Calculated properties

formula & space group & case & theory & remark & result & experimental value \\
\hline
Ba9Ge4O & I4/m & (110) surface, ending in Ba over Ge, from the bulk band edges & DFT-HSE06 & - & ionisation energy 2.17 eV & - \\
3R-WS2 & R3m & F on S's site, site 3a at 0 0 0.42 & r2SCAN+rVV10 with HSE06 band edges & - & emission linewidth at 300 K for electron capture by the +1 charge state 0.33 eV & - \\
Sr2Ir5B4 & Fmmm & (111) surface, ending in half a plane of Ir over Sr & DFT-r2SCAN & - & mean in-plane tensile surface stress 1.8 N/m & - \\
rhombohedral tetraaluminium tricarbide & - & aluminum-on-carbon antisite defect (AlC), Wyckoff site 3a, x = 0, y = 0, z = 0 & r2SCAN with HSE06 band edges & further charges may be stable & FWHM at 300 K of the luminescence from hole capture by a centre of charge -1 0.45 eV & - \\
Ag2Te2S & C2/m & (100) surface, ending in Te over Ag & r2SCAN+rVV10 & - & surface relaxation Δz of the outer Te atoms (relative to the slab center, outward positive) 0.11 Å & - \\
lonsdaleite germanium & - & arsenic at a substitutional site (AsGe) & DFT-HSE06 & further charges may be stable & (+/0) level relative to the valence band maximum 0.39 eV; (+/0) level's depth below the conduction band minimum 0.00 eV & Ge (Fd-3m): defect level below the conduction band 0.01 eV (for As, donor, rounded value), defect level below the conduction band 0.013 eV (for As, shallow donor) \\
Te2SO7 & Pmn21 & neutral O vacancy, site 4b at 0.14 0.48 0.36, O-rich & r2SCAN+rVV10 & - & defect formation energy 2.66 eV & - \\
bixbyite diindium trioxide & Ia$\bar{3}$ & zinc–gallium defect pair (ZnIn–GaIn) & DFT-HSE06 & the host may rearrange around Ga_In–Zn_In(+1); the host may rearrange around Zn_In(+1) & binding energy of the complex (Ga$_\text{In}$[0] + Zn$_\text{In}$[+] → (Ga$_\text{In}$-Zn$_\text{In}$)[+], positive if bound) 0.11 eV & - \\
MgAl2O4 & Cmcm & N on O's site, site 4a at 0 0 0 & r2SCAN with HSE06 band edges & further charges may be stable & emission linewidth at 300 K for electron capture by the 0 charge state 0.89 eV & - \\
BaMg$_{5}$Bi$_{4}$ intermetallic & P$\bar{3}$m1 & chromium on the magnesium site (CrMg), Wyckoff position 2d (1/3, 2/3, 0.2) & DFT-HSE06 & - & (0/−) level relative to the valence band maximum 0.19 eV; (0/−) level's depth below the conduction band minimum 0.40 eV & - \\
Mg2TiO4 & P4122 & Cl on O's site, site 8d at 0.03 0.26 0.75 & DFT-HSE06 & further charges may be stable & (+/0) level relative to the valence band maximum 4.18 eV; (+/0) level's depth below the conduction band minimum 1.05 eV & - \\
UTeSe & Pnma & (100) surface, ending in Te over Se & r2SCAN+rVV10 & - & surface energy γ 0.83 J m⁻² & - \\